Calculated properties

TiN(111)/a-HfO2/TiN(111) stack with 5.2 × 10¹⁴ cm⁻² of additional O, heterointerface 2 by HSE (remark: one small model of the interface; run without spin; this method failed its lab check on electron barriers) -> hole barrier Φh (EF to oxide VBM) 4.67 eV